Zr4C3O (Cmmm) by r²SCAN → ΔH_f -1.5 eV/atom
Ag3Se4Cl (R3m) by r²SCAN → ΔH_f -0.2 eV/atom
calcium yttrium sulfide (CaY2S3) (P-3m1) by r²SCAN → ΔH_f -2.3 eV/atom
CsCl-type CdLa (Pm-3m) by r²SCAN → ΔH_f -0.4 eV/atom
GaInAg2Te2Se2 (C2) by r²SCAN+rVV10 → ΔH_f -0.4 eV/atom
BaAl12O19 (P63mc) by r²SCAN → ΔH_f -3.3 eV/atom
SnWO4 (P213) by r²SCAN → ΔH_f -2.0 eV/atom [measured: SnWO4 (phase not stated): formation enthalpy -1163 kJ/mol, or -2.009 eV/atom (298 K)]
Li-Cd-Al compound Li2CdAl (Pmma) by r²SCAN → ΔH_f -0.2 eV/atom
Ti5Sn3 (P63/mcm) by r²SCAN → ΔH_f -0.4 eV/atom
Fe-Sn compound Fe5Sn (P-3m1) by r²SCAN → ΔH_f 0.1 eV/atom
Sr2AlSbO6 (I4/m) by HSE06 → ΔH_f -2.6 eV/atom
Ca-Mg-Ni compound Ca3Mg2Ni13 (R-3m) by r²SCAN+rVV10 → ΔH_f -0.1 eV/atom